The complex formed by a N-on-O substitution and a Ge-on-Zr substitution in monoclinic ZrO2 (charge -1, on the O site with 4 Zr at 2.15 to 2.27 Å, atom: Zr with 6 O at 2.06 to 2.28 Å and 1 N at 2.26 Å, 2.3 Å from the defect) was studied in PBEsol ΔSCF on r²SCAN geometries (remark: such values missed their lab check, which had only other elements), where its ΔEB(Zr 3d) relative to the perfect crystal equals -0.58 eV.